Relaxed structures from a DFT study of the aqueous cleavage of the Si-H bond of SiH(NH2)2-H (a cluster model of hydrogen-rich nitride or polysilazane) by water; 3 further explicit waters

They can include metastable forms and fragments. Learned potentials proposed many of the starting structures.

The reactants' complex (14 H, 2 N, 4 O and 1 Si atoms, singlet), relaxed in B3LYP-D4 in a continuum of water:
21
pbc="F F F"
N -0.66 -0.092 1.567
Si -1.373 -1.507 0.864
N -0.606 -1.765 -0.671
H -1.168 -2.587 1.864
O -1.372 2.415 -0.152
O -0.232 0.744 -2.001
O 2.118 -0.115 1.115
O 2.412 1.197 -1.266
H -0.758 -0.002 2.58
H 1.14 -0.106 1.313
H -2.821 -1.4 0.553
H -1.11 -2.355 -1.335
H -0.398 -0.135 -1.574
H 2.369 0.722 -0.397
H -1.005 1.838 -0.869
H 0.723 0.915 -1.825
H 3.067 0.71 -1.788
H -2.327 2.433 -0.312
H 2.533 0.338 1.864
H -0.905 0.804 1.128
H 0.375 -2.052 -0.658

The products' complex (14 H, 2 N, 4 O and 1 Si atoms, singlet), relaxed in B3LYP-D4 in a continuum of water:
21
pbc="F F F"
N -0.217 -0.565 -2.5
Si 0.164 -0.87 -0.56
N 0.67 -1.421 1.333
H 1.707 1.572 1.879
O -2.102 1.983 -1.574
O -1.319 1.081 2.371
O -0.749 0.341 -0.062
O 1.783 -0.664 -0.962
H -1.22 -0.648 -2.691
H 0.065 0.369 -2.813
H -0.368 -2.248 -0.728
H 1.27 -2.252 1.373
H -0.181 -1.648 1.856
H 2.438 -0.735 -0.253
H -2.505 2.615 -0.962
H -0.492 1.413 2.75
H 2.304 1.469 2.341
H -1.578 1.347 -0.986
H -1.069 0.78 1.437
H 0.258 -1.239 -3.108
H 1.142 -0.68 1.861

An intermediate (14 H, 2 N, 4 O and 1 Si atoms, singlet), relaxed in B3LYP-D4 in a continuum of water:
21
pbc="F F F"
N 0.192 -0.749 -2.136
Si 0.97 0.404 -0.649
N 1.916 1.611 0.68
H 2.221 -0.393 -0.749
O -0.432 0.849 2.862
O -2.72 0.34 -0.421
O -0.21 0.018 0.378
O -0.722 -2.56 0.754
H -0.755 -0.448 -2.389
H 0.753 -0.725 -2.993
H 0.869 1.571 -1.566
H 1.321 2.387 0.986
H 2.768 2.025 0.287
H -1.565 -2.717 0.307
H -1.227 0.412 3.201
H -3.04 -0.553 -0.616
H -0.533 -1.586 0.604
H -0.348 0.529 1.91
H -1.771 0.21 -0.126
H 0.119 -1.731 -1.851
H 2.195 1.105 1.527

An intermediate (14 H, 2 N, 4 O and 1 Si atoms, singlet), relaxed in B3LYP-D4 in a continuum of water:
21
pbc="F F F"
N 0.209 -2.343 -2.504
Si -0.373 -0.907 -1.217
N 1.169 -0.953 -0.466
H -1.48 -1.793 -0.785
O -0.999 0.426 -0.063
O 0.439 2.174 2.688
O -0.901 0.043 2.479
O 0.336 2.608 0.204
H 1.012 -2.067 -3.08
H -0.552 -2.569 -3.153
H -0.653 -0.029 -2.379
H 1.936 -1.554 -0.753
H 1.419 -0.347 0.309
H -0.504 1.324 -0.071
H -1.05 0.192 0.934
H 0.422 2.486 1.248
H 1.343 2.011 2.992
H -0.333 0.916 2.638
H -1.737 0.178 2.95
H -0.169 3.424 0.069
H 0.465 -3.221 -2.039

An intermediate (14 H, 2 N, 4 O and 1 Si atoms, singlet), relaxed in B3LYP-D4 in a continuum of water:
21
pbc="F F F"
N -1.534 -0.019 -0.088
Si -0.437 -0.887 0.973
N -0.784 -2.558 -0.286
H -0.98 -1.769 2.042
O 1.746 2.329 1.183
O 2.402 1.478 -1.407
O -0.014 0.472 1.996
O -0.093 0.671 -2.392
H -2.305 -0.526 -0.522
H -1.883 0.87 0.271
H 0.971 -1.072 0.547
H -1.759 -2.876 -0.297
H -0.223 -3.352 0.036
H 1.098 1.648 1.513
H 2.494 2.285 1.797
H 1.529 1.208 -1.771
H -0.515 -2.384 -1.259
H -0.729 0.837 2.54
H 2.203 1.776 -0.491
H -0.563 1.408 -2.81
H -0.624 0.458 -1.573

An intermediate (14 H, 2 N, 4 O and 1 Si atoms, singlet), relaxed in B3LYP-D4 in a continuum of water:
21
pbc="F F F"
N -0.888 -1.958 0.884
Si 0.046 -0.515 -0.284
N -1.303 -1.195 -1.706
H 0.959 -1.624 -0.752
O 0.778 3.242 -0.566
O 1.088 2.382 2.113
O 1.068 -0.084 1.103
O 0.659 0.668 -1.452
H -1.897 -1.811 0.991
H -0.484 -1.925 1.823
H -1.04 0.419 0.169
H -2.283 -1.11 -1.418
H -1.151 -2.17 -1.981
H 1.479 0.382 -1.88
H 0.737 2.321 -0.93
H 1.066 1.443 1.768
H 0.299 2.465 2.668
H 0.867 3.091 0.399
H 1.952 -0.476 1.061
H -0.757 -2.914 0.539
H -1.194 -0.629 -2.551

An intermediate (14 H, 2 N, 4 O and 1 Si atoms, singlet), relaxed in B3LYP-D4 in a continuum of water:
21
pbc="F F F"
N -0.39 -0.455 1.157
Si 1.002 -0.833 -0.176
N 2.42 -1.298 -1.467
H -1.544 1.674 -0.961
O -2.962 -0.311 -0.397
O -0.68 2.526 1.229
O 0.415 0.244 -1.27
O 2.23 -0.403 0.871
H -0.416 0.533 1.462
H -1.327 -0.641 0.762
H 0.56 -2.246 -0.208
H 2.024 -1.66 -2.34
H 3.007 -0.496 -1.721
H 1.994 -0.08 1.752
H -3.727 0.005 0.109
H -1.428 2.901 1.717
H -1.068 2.252 0.34
H -2.46 0.525 -0.648
H -0.406 0.824 -1.1
H -0.293 -1.039 1.994
H 3.048 -2.022 -1.103
